When trigonal CaCu8Zn3 [No. 156] is calculated with r²SCAN, the real permittivity ε′ at 633 nm is -14 and the dielectric loss factor ε″ at 633 nm wavelength is 11. When Y2PdPt2 [P4/mbm] is calculated with r²SCAN, the perceptual lightness L* is 76, the CIE 1976 a* coordinate is 0.00, the CIE b* is 1 and the C* is 1. When Ca3Ag5Ga6 [Immm] is calculated with r²SCAN, the formation energy from the elements is -0.3 eV atom⁻¹. When orthorhombic ZnNiPt2O6 [No. 65] is calculated with r2SCAN + SOC, the valence-band spin splitting is 0.00 meV, the spin-splitting coefficient αVB is 0.00 eV Å, the spin splitting of the conduction band is 0.00 meV and the conduction band spin splitting parameter αc is 0.00 eV Å.